Calculated properties

With r2SCAN+rVV10, we obtain for C17H13NO3 (P-1) a computed bandgap energy of 2.99 eV.
Calculations on C10H11CdNO8 (P-1) with DFT-HSE06 yield a computed bandgap energy of 3.77 eV.
Calculations on LaSc4In5 (P4/mmm) with DFT-r2SCAN yield a computed bandgap energy of 0.00 eV.
With DFT-r2SCAN, we obtain for Y4RuPd2 (R-3m) a computed bandgap energy of 0.00 eV.
With DFT-HSE06, we obtain for Sr2SbI (R-3m) a computed bandgap energy of 1.72 eV.
Calculations on Ba2AuTe2F2 (P-4m2) with r2SCAN+rVV10 yield a computed bandgap energy of 0.00 eV.
With DFT-r2SCAN, we obtain for TiFeRhSi (F-43m) a computed bandgap energy of 0.00 eV.
With DFT-HSE06, we obtain for LiScNiSn (F-43m) a computed bandgap energy of 0.61 eV.
With DFT-r2SCAN, we obtain for Cu6GaO8Cl (Fm-3m) a computed bandgap energy of 0.10 eV.
Calculations on NaTaSiO5 (C2/c) with DFT-HSE06 yield a computed bandgap energy of 5.49 eV.
Calculations on Sc3Rh2Al (P4/mmm) with DFT-r2SCAN yield a computed bandgap energy of 0.00 eV.
Calculations on NaTaF6 (Fm-3m) with DFT-HSE06 yield a computed bandgap energy of 8.69 eV.